TlF (space group P-43m); r2SCAN+rVV10; density 8.90 g/cc; decomposition energy (negative if stable) 36 meV/atom; atomisation energy per atom 3.47 eV per atom; vs measured: TlF (Pbcm): density = 8.4 g/cm³, cohesive energy = 582 kJ/mol (heats of formation)
In2HgPbSe4 (space group No. 23); HSEsol; density 7.84 g/cc; decomposition energy (negative if stable) 145 meV/atom
elemental selenium (space group No. 148); r2SCAN+rVV10; density 4.82 g/cc; decomposition energy (negative if stable) 25 meV/atom; atomisation energy per atom 2.68 eV per atom; vs measured: density = 4.71 g/cm³ (rhombohedral Se6); Se (P3121): cohesive energy = 223.4 kJ/mol (enthalpy of atomisation at 298 K)
Cd2CuO3 (space group No. 71); r²SCAN; density 7.74 g/cc; atomisation energy per atom 3.42 eV per atom; total DOS at the Fermi energy 0.005 per eV per atom
NiVO6H6 (space group No. 146); r2SCAN+U+rVV10; density 3.41 g/cc; decomposition energy (negative if stable) 36 meV/atom
NbCrCa2O6 (space group No. 14); r2SCAN+U; density 4.63 g/cc; decomposition energy (negative if stable) 32 meV/atom
manganese(II) selenate (space group No. 63); r²SCAN; density 4.19 g/cc; decomposition energy (negative if stable) 209 meV/atom; atomisation energy per atom 4.05 eV per atom; vs measured: density = 4.175 g/cm³ (α, NiSO4 type, X-ray density)
TlTmTe2 (space group R-3m); r2SCAN+rVV10; density 7.81 g/cc; decomposition energy (negative if stable) -51 meV/atom; vs measured: density = 7.58 g/cm³ (α-NaFeO2 type, X-ray density)
Ru2GdSi2 (space group No. 139); r²SCAN; density 8.25 g/cc; decomposition energy (negative if stable) -170 meV/atom; atomisation energy per atom 6.13 eV per atom; total DOS at the Fermi energy 0.46 per eV per atom
TaInCl6 (space group No. 15); r2SCAN+rVV10; density 4.09 g/cc; decomposition energy (negative if stable) 9 meV/atom; atomisation energy per atom 3.89 eV per atom
defect chalcopyrite CdIn2Te4 (space group I-4); GGA-PBE; density 5.43 g/cc; decomposition energy (negative if stable) -18 meV/atom; atomisation energy per atom 2.53 eV per atom; vs measured: density = 5.9 g/cm³ (defect chalcopyrite)
HgBi2Te4 (space group No. 186); r2SCAN+rVV10; density 7.56 g/cc; decomposition energy (negative if stable) 49 meV/atom; atomisation energy per atom 2.45 eV per atom; total DOS at the Fermi energy 0.02 per eV per atom
Ni2CuF6 (space group No. 136); r²SCAN; density 4.93 g/cc; decomposition energy (negative if stable) 17 meV/atom; atomisation energy per atom 4.15 eV per atom
PbHgF4 (space group P4/mmm); r²SCAN; density 8.57 g/cc; decomposition energy (negative if stable) -2 meV/atom; atomisation energy per atom 3.22 eV per atom
Al2NiS4 (space group No. 156); r²SCAN; density 2.98 g/cc; atomisation energy per atom 4.39 eV per atom
GaFeLa2O6 (space group No. 38); r²SCAN; density 5.81 g/cc; atomisation energy per atom 5.97 eV per atom